{"formula": "YWN3", "sg": "P212121", "xc": "HSE06", "calculated band gap [eV]": 1.6}
{"formula": "FeLiMo₃O₁₂Rb₂", "sg": "Pnma, no. 62", "xc": "r²SCAN+U", "volume [Å³ per atom]": 16}
{"formula": "AsCsF₆", "sg": "R-3m, no. 166", "xc": "r²SCAN", "density [g/cm³]": 3.81, "energy above competing phases [meV/atom]": -287, "cohesive energy [eV/atom]": 3.77}
{"formula": "Hf₃Pt₄", "sg": "R-3, no. 148", "case": "compare: elements", "xc": "PBE", "volume in PBE [Å³ per atom]": 18.12, "formation energy in PBE [eV per atom]": -1.084}